Simulation summary

Crystal  Space group  Case  Theory  Lattice constant a [Å]  Lattice constant b [Å]  Lattice constant c [Å]  Mean distance from the doped site to its 4 nearest neighbours [Å]  Change in volume per atom [%]
GeSi5  P2  C substituting for Ge, 1 in 8  r2SCAN  5.426  5.426  8.572  2.005  -2.791